{"formula": "L12 Ni3Pt", "sg": "Pm-3m, no. 221", "xc": "WC", "density of states within about 0.2 eV of the Fermi level [states/eV per atom]": 1.616, "mean Fermi velocity [10⁵ m/s]": 2.567, "spin polarisation near the Fermi level [%]": -60.13, "largest spin moment on one atom [μB]": 0.690}
{"formula": "skutterudite NiSb3", "case": "at the lattice parameters of RhSb3", "xc": "GGA-PBE", "mean distance to the nearest neighbour [Å]": 2.625, "mean distance from the Ni site to its 6 nearest neighbours [Å]": 2.625}
{"formula": "orthorhombic SnGeSi2O8", "sg": "Cmmm, no. 65", "xc": "optB88-vdW", "remark": "doubtful: it includes the strain energy of another functional's geometry", "formation energy [eV/atom]": -2.21}
{"formula": "trigonal Ga2BAs3", "sg": "P3m1, no. 156", "case": "(0001) plane strained biaxially by +1%", "xc": "GGA-PBEsol", "volume [Å³/atom]": 19.9}